Ag2CuAsSe4 in I-4 / rev-vdW-DF2 (remark: doubtful: it includes the strain energy of another functional's geometry) / ΔEf: 0.0 eV per atom
In2Ga2BSb5 in I-4m2 / TASK / electronic density of states near the Fermi level (within about 0.2 eV): 0.021 states/eV per atom
In2STe2 in Imm2 / LDA (remark: doubtful: it includes the strain energy of another functional's geometry) / ΔEf: -0.3 eV per atom
BaSrSe2O6 in R-3, +1.5% uniaxial strain along [1-100] / HSE / calculated smallest direct gap: 5.927 eV
Li4BaAs2 in R-3m / r²SCAN / directional harmonic mean hole mass ⟨1/mh*⟩⁻¹: 0.436 mₑ
RbLiZnO2 in C2/m / r²SCAN / V/N: 14 A^3/atom
SrMgZnSi2 in I-4m2 / GGA-PBEsol / compression modulus: 62 GPa
CaMnSn in P4/nmm / LDA (remark: not the ground state) / electronic density of states near the Fermi level (within about 0.2 eV): 0.924 states/eV per atom / spin polarization near EF: -36.64 % / maximum local spin moment: 3.772 Bohr magnetons
CoNi2Cu in P4/mmm / r²SCAN / ΔEf: 0.0 eV per atom
Al4NAs2Bi in I-4 / LDA (remark: doubtful: it includes the strain energy of another functional's geometry) / ΔEf: -0.4 eV per atom
NiAs-type magnesium selenide in P63/mmc, -0.75% equibiaxial strain in (0001) / GGA-PBEsol / calculated smallest direct gap: 2.408 eV [expt.: unstrained MgSe (zincblende, F-43m): band gap = 4.0 eV]
AuSn2 in Pnnm, +1.5% equibiaxial strain in (010) / rev-vdW-DF2 / electronic density of states near the Fermi level (within about 0.2 eV): 0.428 states/eV per atom / average in-plane stress (σxx + σyy)/2 (tensile > 0): 0.841 GPa